When the (110) surface of MgInBi [F-43m] (5.0 Å film) is calculated with WC, the calculated band gap is 0.00 eV. We ran DFT-PBEsol on the (101) surface of Tl2WBr6 [I4/m] (17.6 Å film) and found that its calculated band gap is 0.00 eV. When a (11-20)-oriented slab of HgAsP (with a thickness of about 9 Å, orientation given in the ordered crystal's own axes) is calculated with SG4, the calculated band gap is 0.16 eV. When the (111) Hf6Zr2N surface [Fm-3m] (10.3 Å thick) is calculated with DFT-HSE06, the calculated band gap is 0.00 eV.